Calculated properties

low-density amorphous InGaZnO4 (5.24 g/cm³), O atom (bonded to 1 In and 2 Ga; 2.76 Å from the defect) at interstitial H (charge -1; as a hydroxyl; nearest metals Zn at 2.7 Å, In at 2.7 Å, Ga at 3.0 Å, Ga at 3.1 Å and In at 3.2 Å) by HSE06 on r²SCAN geometries (remark: such values missed their lab check; a learned potential made the glass; metals trap two of the electrons, and in HSE06 such forms are almost never as stable as charge +1; includes a lasting rearrangement of the glass) -> C_Q(¹⁷O) 4.30 MHz